DFT results

r2SCAN+rVV10 run on AsSe2 (space group C2, No. 5), As–Se exchange defect, charge: 0 finished: ΔE for site exchange of a nearby atom pair = 1.10 eV